Simulation summary

AsN6PZn4 (Cm) by PET-OMAD-S (machine-learned potential) -> formation energy from the elements -0.27 eV/atom
CuGaPd2 (P4/mmm) by HSE06 -> bulk modulus B 158 GPa
BiO8SbSc2 (Cmmm) by LDA -> formation energy from the elements -2.52 eV/atom
ZrNiSi (P-62m) by MACE-MPA-0 (machine-learned potential) -> G_Hill 82.04 GPa, E_VRH 211.7 GPa, elastic stiffness c11 238.0 GPa, elastic stiffness c12 122.5 GPa, elastic stiffness c13 131.4 GPa, elastic stiffness c33 269.8 GPa
C5GeSn2 (Pm) by PBEsol -> density ρ 5.220 g cm⁻³, average nearest-neighbour interatomic distance 1.689 Å, unit-cell edge length a 5.989 Å, lattice parameter b 2.871 Å, β angle of the conventional unit cell 106.4 °, average distance from the C site to its 4 nearest neighbors 1.889 Å
AlNiP (P-6m2) by r2SCAN -> N(E) within ~0.2 eV of E_F 0.347 states/eV per atom, mean Fermi velocity ⟨v_F⟩ 8.169 10⁵ m/s
TiTa5C6 (P-3m1) by PET-OMat-S (machine-learned potential) -> elastic stiffness c44 209.7 GPa, VRH Poisson's ratio 0.253, longitudinal sound velocity v_l (polycrystalline) 6.516 km s⁻¹, aggregate shear-wave velocity V_S 3.748 km s⁻¹, Debye temperature (elastic) 555.9 K
ZnSiAs2 (R3m), -2% biaxial strain in the (11-20) plane by PBEsol -> N(E) within ~0.2 eV of E_F 0.140 states/eV per atom, total energy per atom referenced to zero strain 6.164 meV per atom, average in-plane normal stress (+ tensile, − compressive) -2.298 GPa
inverse Heusler Mn2RuSn, -1.5% biaxial strain in the (111) plane, other dimensions held by PBEsol (remark: doubtful; without LO-TO splitting) -> highest Γ-point phonon frequency 262 1/cm
IrRbSe2 (P-3m1) by r2SCAN -> harmonic mean of the directional hole effective masses 0.924 m0
Y3LuCo4 (Cm), at 7.5 GPa by HSEsol (remark: doubtful: it relaxed to a cell whose proportions differ from the given one's by over 8%) -> N(E) within ~0.2 eV of E_F 0.381 states/eV per atom
calcium telluride (CaTe) (P63/mmc), at 1.5 GPa, started as wurtzite by r2SCAN (remark: without LO-TO splitting) -> highest Γ-point phonon frequency 189 1/cm